Calculated properties

Task: estimate the RPA@r2SCAN result for rhombohedral Nb₂RuCo₃ (R3̄m, rhombohedral).
Answer: E_form -0.1 eV atom⁻¹

Task: estimate the DFT-PBEsol result for tetragonal Sc₅Co₄Si (P4/mmm, tetragonal).
Answer: frequency of the lowest Γ-point optical mode (negative values denote imaginary frequencies) 69.07 1/cm

Q: What does BEEF-vdW give for CaPdO3 (P63/mmc) (remark: without LO-TO splitting)?
A: The highest phonon wavenumber at q = 0 (without LO–TO splitting) is 611 1/cm.

Task: estimate the PBEsol+SOC result for cubic Rb₂NaSmCl₆ (Fm3̄m, cubic) (same cell size and shape as Cs₂NaSmCl₆).
Answer: magnetic moment 0.5 μB/atom

Task: estimate the DD-r2SCANH result for rhombohedral PbB₂ZrO₆ (R3̄, rhombohedral) (at a pressure of 8 GPa).
Answer: calculated smallest direct gap 6.354 eV

Task: estimate the MS-PBEl result for monoclinic WHf₂SSe₅ (Cm, monoclinic) (same cell size and shape as VHf₂SSe₅).
Answer: electronic density of states near the Fermi level (within about 0.2 eV) 0.491 states/eV per atom

Task: estimate the DFT (r2SCAN) result for triclinic Cd₂Zn₂Hg₂S₃Se₃ (P1, triclinic) (75% unlike-species pairs, P1 ordering).
Answer: effective mass of electrons 0.09 m₀

Task: estimate the DFT-PBEsol result for triclinic HgGaAlSe₃Te (P1, triclinic).
Answer: Debye characteristic temperature from elastic data 199.5 K